Simulation summary

Within RPBE, Si at the bcc Mo Σ17 (530)[001] symmetric tilt grain boundary (solute coverage of one atom per 0.87 nm²) (remark: only its sign in r2SCAN was checked against measurements) is found to have a change in ideal work of separation per segregant atom, Rice-Wang thermodynamic model, segregant remaining at its as-fractured site (negative if embrittling) of -0.84 eV.

Within r2SCAN meta-GGA, scandium impurity at the CSL Σ9 (221)[1-10] symmetric tilt boundary in fcc copper (solute coverage of one atom per 0.77 nm²) (remark: only its sign was checked against measurements) is found to have a free-surface minus interface segregation energy per solute atom (Rice-Wang, negative = embrittling), with the most stable site on either fracture surface of -0.04 eV and a change in the Griffith work of interfacial separation due to the solute (most stable site on either fracture surface) of -0.01 J/m^2.

Within GGA-PBEsol, Al at the (10-11)[1-210] symmetric tilt grain boundary of hcp Ru (solute coverage of one atom per 0.66 nm²) (remark: only its sign in r2SCAN was checked against measurements) is found to have a free-surface minus interface segregation energy per solute atom (Rice-Wang, negative = embrittling), with the most stable site on either fracture surface of -0.73 eV.